formula & system & theory & remark & result \\
\hline
AlF2 surface species on an Al3Ti(110) slab with aluminum termination & - & rev-vdW-DF2 & this method missed its lab check & ΔE_f (vs. Al(s), HF(g), H2(g)) -3.84 eV \\
the aqueous cleavage of the Si-Si bond of SiH(NH2)2-SiH3 (a cluster model of silicon-rich nitride) by HF2⁻ & 3 further explicit waters, etchant at 1 mol/L, associative path & ωB97M-V/SMD//B3LYP-D4 & this method missed its lab check & electronic energy of the third intermediate relative to the separated reactants (with the bond broken and a new group on the center) -100.5 kJ/mol; ΔE_elec of hydrogen-transfer TS4 relative to infinitely separated reactants -64.7 kJ mol⁻¹; ΔE_el(separated reactants → product complex) -204.4 kJ mol⁻¹ \\